{"formula": "HNMe2 adsorbed on hydroxylated α-Al2O3(0001), with 15.3 bridging OH per nm²", "case": "coverage 0.73 per nm², intact", "xc": "RPBE-D3//r²SCAN+rVV10", "remark": "not checked against measurements", "adsorption energy, negative when adsorption is favourable [eV]": -0.63}
{"formula": "ZrBr3 adsorbed on Si-terminated ZrSi2(021) (axes c < a < b)", "xc": "r²SCAN+rVV10//rev-vdW-DF2", "remark": "the same calculation in rev-vdW-DF2 missed its lab check", "surface binding energy of the adsorbate, Eb (negative if bound) [eV]": -3.59, "energy of formation from Zr(s), HBr(g) and H2(g) [eV]": -6.71}
{"formula": "Si(100)-(2×1) with one NH2 and one H on each dimer (NH2 all on the same side of the row) and adsorbed Cl2", "case": "coverage 0.85 per nm², intact", "xc": "r²SCAN+rVV10", "remark": "not checked against measurements; at best metastable, as a reacted form is lower in r2SCAN+rVV10", "adsorption energy, negative when adsorption is favourable [eV]": -0.66}
{"formula": "adsorption structure of BCl3 on dehydrated a-SiO2 bearing 1.4 free OH nm⁻² and strained, surface-exposed silicon atoms", "case": "coverage 0.69 per nm², intact", "xc": "ωB97M-V//r²SCAN+rVV10", "remark": "the same calculation in r2SCAN+rVV10 missed its lab check; one small patch, and a learned potential made the glass; the surface is metastable, as it has a lower form; at best metastable, as a reacted form is lower in r2SCAN+rVV10", "adsorption energy, negative when adsorption is favourable [eV]": -0.63}
{"formula": "CH3F adsorbate on a clean NiAl(110) substrate", "case": "coverage 1.08 per nm², intact", "xc": "rev-vdW-DF2", "remark": "the same calculation in r2SCAN+rVV10 missed its lab check", "adsorption energy, negative when adsorption is favourable [eV]": -0.25}
{"formula": "cyclo-CH(CH2CH3)CH2CH2CH2CH2CH2_ads at the Mo(111) surface", "xc": "RPBE//rev-vdW-DF2", "remark": "the same calculation in rev-vdW-DF2 missed its lab check", "surface binding energy of the adsorbate, Eb (negative if bound) [eV]": 0.35, "formation energy with CH4(g) and H2(g) as reference states [eV]": 6.65}
{"formula": "Si(nPr)Cl3 adsorbed on W(110), with half a layer of O in threefold hollows (2×1)", "case": "coverage 0.88 per nm², intact", "xc": "r²SCAN+rVV10", "remark": "not checked against measurements; at best metastable, as a reacted form is lower in r2SCAN+rVV10", "adsorption energy, negative when adsorption is favourable [eV]": -0.79}
{"formula": "SiF3I adspecies on the Si termination of tetragonal MoSi2(112)", "xc": "r²SCAN+rVV10//rev-vdW-DF2", "remark": "the same calculation in rev-vdW-DF2 missed its lab check", "surface binding energy of the adsorbate, Eb (negative if bound) [eV]": -0.40, "formation energy relative to HF(g), SiH4(g), HI(g) and H2(g) [eV]": -5.13}